NbSi3C4 (P3m1)
functional: rev-vdW-DF2
computed band gap E_g: 0.00 eV

AlB7N8 (Fmm2, orthorhombic)
functional: DFT (LDA)
computed band gap E_g: 3.52 eV

GaAl2F9 (P4/mmm)
functional: mBJ
computed band gap E_g: 8.91 eV

Cd4S2SeTe (P3m1, trigonal), ordered P3m1 structure with 30% unlike-atom pairs
functional: PBE+D3(BJ)
computed band gap E_g: 0.00 eV

IrRhCu6 (P-6m2, hexagonal), under 8 GPa
functional: DFT-PBE
computed band gap E_g: 0.00 eV

TiCo2 (Fd-3m, cubic), with the lattice vectors of ZrCo2
functional: DFT (LDA)
computed band gap E_g: 0.00 eV

AgHgIn6 (P-6m2, hexagonal), (0001) plane strained biaxially by -1%
functional: DFT-PBE
computed band gap E_g: 0.00 eV

MgAuP (P-62m)
functional: DFT-PBE
computed band gap E_g: 0.00 eV

PtNi3Ge2Si2 (Pm, monoclinic), uniaxial strain ∥ [001]: +3%
functional: DFT-PBE
computed band gap E_g: 0.00 eV

InGaS2 (R3m, rhombohedral)
functional: r²SCAN+D3(BJ)
computed band gap E_g: 1.36 eV

α-lead fluoride
functional: HSE06@PBE
computed band gap E_g: 5.66 eV
lab value: PbF2 (cubic, Fm-3m): band gap 5.0 eV

CdSn2GeO4 (Cm, monoclinic), with the lattice vectors of MgSn2GeO4
functional: GLLB-SC
computed band gap E_g: 1.89 eV

NbTi2Si2Ge (P2/m, monoclinic), (001) plane strained biaxially by +4.5%
functional: WC
computed band gap E_g: 0.00 eV

CoAg2Al (P3m1, trigonal)
functional: TPSS
computed band gap E_g: 0.00 eV

β-K2CO3 (C2/c), +1.5% uniaxial strain along [010], other dimensions held
functional: HSE06@PBE
computed band gap E_g: 5.82 eV

SrCaHf2O6 (Fm-3m, cubic), with the lattice vectors of SrCaTi2O6
functional: HSE03
computed band gap E_g: 5.29 eV